DFT results

Pd2TeSe6(0001) surface (space group P-31m), 9.7 Å slab by DFT-PBEsol => work function 5.09 eV